* Ba3Bi6CaMg5 in P31m, wavelength: 980, thickness: 1000, diameter: 20, bias: 1, gap: HSE06, bands: hse06: AMSET (on HSE06's bands) μe in the photodiode 1335.8 cm²/Vs, photodiode hole mobility μh 81.4 cm²/Vs
* Rb2Sn2O3 in R-3m, wavelength: 580, thickness: 600, diameter: 10, bias: 0.5, gap: HSE06, bands: semilocal: AMSET (on r2SCAN's bands) μe in the photodiode 54.7 cm²/Vs, photodiode hole mobility μh 101.7 cm²/Vs